Calculated properties

Formula & Symmetry & System & Functional & Ionization potential [eV] & observed \\
\hline
Ba$_{2}$CaTeO$_{6}$ & Fm$\bar{3}$m & (110) facet, 8.9 Å slab & HISS+SOC & 6.98 & - \\
Cs$_{2}$SnCl$_{2}$I$_{2}$ & I4/mmm & (100) facet, 13.8 Å slab & HSE06 & 5.12 & - \\
Sc$_{6}$AlN$_{7}$ & C2/m & (001) facet, 13.8 Å slab & r²SCAN+D3(BJ) & 3.76 & - \\
Ba$_{2}$AuP & R3m & (11$\bar{2}$0) facet, 9.1 Å slab & HISS+SOC & 2.92 & - \\
SrIn$_{2}$P$_{2}$ & R$\bar{3}$m & (11$\bar{2}$0) facet, 8.2 Å slab & HSEsol & 3.83 & - \\
15R-zinc sulphide & R3m & (11$\bar{2}$0) facet, 7.6 Å slab & PBEsol & 6.14 & ZnS (phase not stated): ionisation energy = 7.6 eV \\
MgZn$_{4}$Se$_{4}$Te & Imm2 & (100) facet, 8.2 Å slab & r2SCAN & 5.67 & - \\
CaAuAs & P63mc & (11-20) surface, 4.4 Å film & LDA & 4.34 & - \\
CdMn$_{2}$Br$_{6}$ & - & point defect V$_{\mathrm{Br}}^{0}$ in a sheet, 36-atom supercell & HSEsol & 3.60 & - \\
RbKMnF$_{6}$ & F$\bar{4}$3m & (110) facet, 5.9 Å slab & r2SCAN & 7.98 & - \\
Ca$_{2}$Ni$_{3}$O$_{8}$ & C2/m & (110) facet, 10.0 Å slab & r2SCAN & 5.42 & - \\
CoI$_{3}$ & R$\bar{3}$ & two-dimensional structure, 2 layers thick & LDA & 5.55 & - \\
Ge$_{2}$STe & P2$_{1}$/m & (010) facet, 8.0 Å slab & HISS & 5.19 & - \\
InAl2P2As & - & (100) film, about 8 Å thick (on the ordered crystal's own axes), with Sb for the outermost As & sX-LDA & 5.25 & - \\
InSnBr$_{3}$ & R3c & (11$\bar{2}$0) facet, 4.0 Å slab & PBEsol & 5.75 & - \\
Na$_{4}$InBr$_{5}$ & - & (100)-oriented film, approximately 14 Å thick, {310} in cubic notation, with lithium replacing the outermost sodium & optB88-vdW & 4.68 & - \\
Cs2In2As2O & C2/m & (010) surface, 10.8 Å film & r2SCAN & 3.90 & - \\
Lu$_{2}$CAt$_{2}$ & P$\bar{3}$m1 & two-dimensional structure, 1L & rev-vdW-DF2 & 4.24 & - \\
Y$_{3}$ScC$_{2}$Se$_{2}$ & P3m1 & (11$\bar{2}$0) facet, 9.1 Å slab & LDA & 4.14 & - \\
CsTlF$_{2}$ & C2/m & (001) facet, 10.8 Å slab & r²SCAN+D4 & 5.64 & - \\
indium(III) chloride & - & two-dimensional structure & LDA & 8.23 & - \\
CsNa5Bi2 & P3m1 & (11-20) surface, 10.9 Å film & N12-SX & 2.98 & - \\
cadmium orthostannate & C2/m & (010) facet, 8.2 Å slab & r²SCAN+rVV10 & 6.05 & - \\
SrCaMgP2 & - & (110) film, about 8 Å thick (on the ordered crystal's own axes), with Cd for the outermost Ca & PBEsol & 3.89 & - \\